DFT results

Task: estimate the r²SCAN+D3(BJ) result for Ca6SnO8 [Fm-3m].
Answer: formation energy -3.1 eV per atom

Q: What does PET-OMat-S (machine-learned potential) give for Au2GeSSe2 [Cmc21] (remark: doubtful: it relaxed to a cell whose proportions differ from the given one's by over 8%)?
A: The formation energy is -0.2 eV per atom.

Q: What does r²SCAN give for SnSi4C [Imm2]?
A: The formation energy is 0.4 eV per atom.

Task: estimate the LDA result for Sc3AlGeO8 [Cm] (remark: doubtful: it includes the strain energy of another functional's geometry).
Answer: formation energy -3.3 eV per atom

Task: estimate the LDA result for Y2Sc2SeS3 [Pm] (remark: doubtful: it includes the strain energy of another functional's geometry).
Answer: formation energy -2.1 eV per atom

Task: estimate the r²SCAN result for ZrCdAg2 [I-4m2].
Answer: formation energy 0.0 eV per atom

Task: estimate the r²SCAN+D3(BJ) result for Sn3SSe5 [R3].
Answer: formation energy -0.5 eV per atom

Q: What does GGA-PBEsol give for In3Ga2P3Bi2 [R3m]?
A: The formation energy is -0.1 eV per atom.